Calculated properties

## (110) Zn2SnSiAs4 surface (I-42m), terminated by a half-occupied layer of Zn over As
r2SCAN results
surface energy: 0.9 J/m2